Calculated properties

Task: estimate the r2SCAN result for intermetallic VWNi6 (Pmm2) (remark: metallic, and in good metals electrons carry most of the heat).
Answer: bulk over shear modulus 2.57, longitudinal sound speed 5.97 km/s, transverse sound speed 3.02 km/s, mean sound speed 3.39 km/s, Debye temperature 450 K and minimum lattice thermal conductivity 1.3 W/(m K)

Task: estimate the r2SCAN result for intermetallic SrIr2Al9 (P6/mmm) (remark: metallic, and in good metals electrons carry most of the heat).
Answer: bulk over shear modulus 1.62, longitudinal sound speed 5.73 km/s, transverse sound speed 3.33 km/s, mean sound speed 3.70 km/s, Debye temperature 412 K and minimum lattice thermal conductivity 0.97 W/(m K)

Task: estimate the r2SCAN result for Ba2Cu4Sb3As (P-4m2) (remark: metallic, and in good metals electrons carry most of the heat).
Answer: bulk over shear modulus 2.16, longitudinal sound speed 3.87 km/s, transverse sound speed 2.07 km/s, mean sound speed 2.31 km/s, Debye temperature 243 K and minimum lattice thermal conductivity 0.56 W/(m K)

Q: What does r2SCAN give for intermetallic UNi5 (F-43m) (remark: metallic, and in good metals electrons carry most of the heat)?
A: The bulk over shear modulus is 2.36, the longitudinal sound speed is 5.03 km/s, the transverse sound speed is 2.62 km/s, the mean sound speed is 2.93 km/s, the Debye temperature is 376 K and the minimum lattice thermal conductivity is 1.1 W/(m K).

Task: estimate the r2SCAN result for FeRh4In3 (P4/mmm) (remark: metallic, and in good metals electrons carry most of the heat).
Answer: bulk over shear modulus 2.54, longitudinal sound speed 5.06 km/s, transverse sound speed 2.57 km/s, mean sound speed 2.88 km/s, Debye temperature 343 K and minimum lattice thermal conductivity 0.91 W/(m K)

Task: estimate the r2SCAN result for O12 Sb5 Y1 (R-3m).
Answer: bulk over shear modulus 1.69, longitudinal sound speed 5.52 km/s, transverse sound speed 3.17 km/s, mean sound speed 3.53 km/s, Debye temperature 440 K and minimum lattice thermal conductivity 1.2 W/(m K)

Task: estimate the r2SCAN result for As1 Cu2 Sb1 Sr2 (P-6m2).
Answer: bulk over shear modulus 1.46, longitudinal sound speed 4.41 km/s, transverse sound speed 2.64 km/s, mean sound speed 2.92 km/s, Debye temperature 301 K and minimum lattice thermal conductivity 0.64 W/(m K)

Task: estimate the r2SCAN result for Zr6GeAs3P2 (C2/m) (remark: metallic, and in good metals electrons carry most of the heat).
Answer: bulk over shear modulus 1.74, longitudinal sound speed 5.97 km/s, transverse sound speed 3.41 km/s, mean sound speed 3.79 km/s, Debye temperature 417 K and minimum lattice thermal conductivity 0.97 W/(m K)

Task: estimate the r2SCAN result for Pd3Au2Sb2 (palladium gold antimonide) (C2/m) (remark: metallic, and in good metals electrons carry most of the heat).
Answer: bulk over shear modulus 9.58, longitudinal sound speed 3.31 km/s, transverse sound speed 1.00 km/s, mean sound speed 1.14 km/s, Debye temperature 129 K and minimum lattice thermal conductivity 0.43 W/(m K)

Task: estimate the r2SCAN result for B2 C1 Er1 Ni2 (I4/mmm) (remark: metallic, and in good metals electrons carry most of the heat).
Answer: bulk over shear modulus 2.43, longitudinal sound speed 6.10 km/s, transverse sound speed 3.15 km/s, mean sound speed 3.52 km/s, Debye temperature 478 K and minimum lattice thermal conductivity 1.4 W/(m K)

Task: estimate the r2SCAN result for Ge1 O6 Sr2 Ti1 (Fm-3m).
Answer: bulk over shear modulus 1.53, longitudinal sound speed 7.99 km/s, transverse sound speed 4.72 km/s, mean sound speed 5.23 km/s, Debye temperature 691 K and minimum lattice thermal conductivity 1.9 W/(m K)

Task: estimate the r2SCAN result for SrAg2F11 (strontium silver fluoride) (I4/mcm).
Answer: bulk over shear modulus 2.35, longitudinal sound speed 4.27 km/s, transverse sound speed 2.22 km/s, mean sound speed 2.49 km/s, Debye temperature 297 K and minimum lattice thermal conductivity 0.78 W/(m K)

Task: estimate the r2SCAN result for intermetallic FeIr7 (Fm-3m) (remark: metallic, and in good metals electrons carry most of the heat).
Answer: bulk over shear modulus 1.64, longitudinal sound speed 5.49 km/s, transverse sound speed 3.19 km/s, mean sound speed 3.54 km/s, Debye temperature 436 K and minimum lattice thermal conductivity 1.1 W/(m K)

Task: estimate the r2SCAN result for ScZr2NbC4 (scandium zirconium niobium carbide) (P2/m) (remark: metallic, and in good metals electrons carry most of the heat).
Answer: bulk over shear modulus 1.35, longitudinal sound speed 8.67 km/s, transverse sound speed 5.29 km/s, mean sound speed 5.84 km/s, Debye temperature 752 K and minimum lattice thermal conductivity 2.0 W/(m K)

Task: estimate the r2SCAN+rVV10 result for Ba3Pd2P2 (barium palladium phosphide) (Immm) (remark: metallic, and in good metals electrons carry most of the heat).
Answer: bulk over shear modulus 2.42, longitudinal sound speed 3.55 km/s, transverse sound speed 1.83 km/s, mean sound speed 2.05 km/s, Debye temperature 203 K and minimum lattice thermal conductivity 0.44 W/(m K)

Q: What does r2SCAN give for intermetallic Rh4Pt4In (I4/mmm) (remark: metallic, and in good metals electrons carry most of the heat)?
A: The bulk over shear modulus is 2.45, the longitudinal sound speed is 4.80 km/s, the transverse sound speed is 2.47 km/s, the mean sound speed is 2.76 km/s, the Debye temperature is 333 K and the minimum lattice thermal conductivity is 0.89 W/(m K).

Q: What does r2SCAN give for TbCuW2O8 (P-1)?
A: The bulk over shear modulus is 2.57, the longitudinal sound speed is 4.82 km/s, the transverse sound speed is 2.44 km/s, the mean sound speed is 2.74 km/s, the Debye temperature is 352 K and the minimum lattice thermal conductivity is 1.0 W/(m K).

Task: estimate the r2SCAN result for calcium peroxide (Immm).
Answer: bulk over shear modulus 2.42, longitudinal sound speed 7.09 km/s, transverse sound speed 3.66 km/s, mean sound speed 4.10 km/s, Debye temperature 523 K and minimum lattice thermal conductivity 1.5 W/(m K)

Q: What does r2SCAN give for Mn5SiB2 (I4/mcm) (remark: metallic, and in good metals electrons carry most of the heat)?
A: The bulk over shear modulus is 1.22, the longitudinal sound speed is 7.19 km/s, the transverse sound speed is 4.50 km/s, the mean sound speed is 4.96 km/s, the Debye temperature is 682 K and the minimum lattice thermal conductivity is 1.9 W/(m K).

Task: estimate the r2SCAN result for VWMo2 (P4/mmm) (remark: metallic, and in good metals electrons carry most of the heat).
Answer: bulk over shear modulus 2.33, longitudinal sound speed 5.97 km/s, transverse sound speed 3.12 km/s, mean sound speed 3.49 km/s, Debye temperature 421 K and minimum lattice thermal conductivity 1.1 W/(m K)

Q: What does r2SCAN give for intermetallic Sc4RuIr (P4/mmm) (remark: metallic, and in good metals electrons carry most of the heat)?
A: The bulk over shear modulus is 2.09, the longitudinal sound speed is 4.47 km/s, the transverse sound speed is 2.41 km/s, the mean sound speed is 2.69 km/s, the Debye temperature is 294 K and the minimum lattice thermal conductivity is 0.70 W/(m K).

Task: estimate the r2SCAN result for NbW4Mo3 (Pmmm) (remark: metallic, and in good metals electrons carry most of the heat).
Answer: bulk over shear modulus 2.13, longitudinal sound speed 5.63 km/s, transverse sound speed 3.03 km/s, mean sound speed 3.38 km/s, Debye temperature 399 K and minimum lattice thermal conductivity 1.0 W/(m K)

Task: estimate the r2SCAN result for Ca2Zn4AlGe3 (calcium zinc aluminum germanide) (P-4m2) (remark: metallic, and in good metals electrons carry most of the heat).
Answer: bulk over shear modulus 1.95, longitudinal sound speed 4.76 km/s, transverse sound speed 2.63 km/s, mean sound speed 2.93 km/s, Debye temperature 327 K and minimum lattice thermal conductivity 0.79 W/(m K)

Task: estimate the r2SCAN+rVV10 result for MgZnSe2 (Pna21).
Answer: bulk over shear modulus 2.74, longitudinal sound speed 4.52 km/s, transverse sound speed 2.24 km/s, mean sound speed 2.51 km/s, Debye temperature 259 K and minimum lattice thermal conductivity 0.60 W/(m K)